Calculated properties

Al₂InGaPSb₃ in Amm2, #38 by hybrid DFT (HSE06) -> energy of mixing from In3GaPSb3 and Al3GaPSb3 in the Amm2 structure 22.11 meV/atom